DFT results

| crystal | system | method | remark | binding energy (positive if bound) relative to 2 separate atoms of interstitial H 4.8 Å into the amorphous Al2O3 (Fermi level at the CBM of Al0.25Ga0.75N) [eV] |
|---|---|---|---|---|
| O-vacancy–2H complex near the interface of an Al2O3 overlayer on Al0.25Ga0.75N(0001) | a-Al2O3/Al0.25Ga0.75N(0001) Ga-face, interface 1, 0.8 Å into the a-Al2O3 | r²SCAN | one site in one model; not checked against measurements | 0.70 |